amorphous SiO2 with 4.1 Si-CH3 per nm², Cl atom (bonded to Si of the surface) of reacted atomic Cl (bonded to the surface, from which CH3 came loose), coverage 0.69 per nm²
functional: r²SCAN+rVV10
remark: one small patch, and a learned potential made the glass; other products may be lower
bond length between adsorbate Cl and surface Si: 2.05 Å
height relative to the topmost heavy atom of the surface before adsorption: -0.6 Å

Ru(0001), with a quarter layer of O in hcp hollows (2×2), Cl atom (bonded to Si) of intact adsorbed SiH2Cl2, coverage 0.99 per nm²
functional: r²SCAN+rVV10
remark: at best metastable, as a reacted form is lower
d_Cl-Si: 2.04 Å
height relative to the topmost heavy atom of the surface before adsorption: 4.3 Å

amorphous InGaZnO4 with 6.9 OH groups/nm², Cl atom (in Cl3Si; bonded to Si; one of 3 alike) of reacted SiCl4 (split into Cl3Si (on O) and Cl (on Ga)), adsorption density 0.86 nm⁻²
functional: r²SCAN+rVV10
remark: one small patch, and a learned potential made the glass; the surface is metastable, as it has a lower form; other products may be lower
d_Cl-Si: 2.06 Å
height relative to the topmost heavy atom of the surface before adsorption: 1.2 Å

bare Si(100) p(2×2) surface with tilted dimers, Cl atom (bonded to Si of the surface; 1.7 Å above the adsorbate-free surface's top heavy atom; one of 2 alike) of reacted InCl3 (split into In (on Si) and 3 × Cl (on Si)), adsorption density 0.85 nm⁻²
functional: r²SCAN+rVV10
remark: other products may be lower
bond length between adsorbate Cl and surface Si: 2.09 Å

hydroxylated (-111) surface of monoclinic HfO2 with 2.3 terminal and 2.3 bridging OH groups per nm², Cl atom (bonded to Si, and to Hf of the surface; one of 3 alike) of intact adsorbed Si2Cl6, adsorption density 0.76 nm⁻²
functional: r²SCAN+rVV10
remark: partly dissociated, with a bond stretched by over 18%; at best metastable, as a reacted form is lower
d_Cl-Si: 2.33 Å
bond length between adsorbate Cl and surface Hf: 2.71 Å
height relative to the topmost heavy atom of the surface before adsorption: 1.1 Å